Calculated properties

formula	symmetry	method	remark	binding energy of the first direct exciton [eV]	excitation energy of the lowest-lying bright excitonic state [eV]	refractive index at 589 nm including excitonic effects
triclinic C<sub>4</sub>H<sub>4</sub>I<sub>2</sub>	P-1	G0W0+BSE	-	1.011	4.130	1.955
Sr2LaTaO6	R-3	HSE06+BSE	doubtful	0.795	4.858	2.135